Computed values

| Formula | System | Functional | Remark | Trap level E_t(+2/+1) above E_V of monoclinic HfO2 [eV] | Trap level E_t(-1/-2) above E_V of monoclinic HfO2 [eV] |
|---|---|---|---|---|---|
| O vacancy near the interface of monoclinic HfO2(001) on amorphous SiO2 | 1.5 Å into the monoclinic HfO2 from interface 1 | HISS | one site in one model; a metastable level in HSE06; the defect moves or rebonds away from this site; the same calculation in HSE06 missed its lab check | 4.83 | 5.95 |